Computed values

With DFT-r2SCAN, we obtain for largely disordered PtY deposited on ZrO2, interfacial oxygen 2 nm⁻² (remark: a learned potential made the glass; this method failed its lab check) an effective workfunction Φ_eff of 3.502 eV.
Calculations on Pm-3m NdZn(110) on P4/nmm SnO(001) with r2SCAN+rVV10 with HSE06 band edges (remark: this method failed a lab check: a barrier's change between two metals on one substrate; 4f levels left out) yield an n-SBH of -0.26 eV and a p-SBH of 0.50 eV.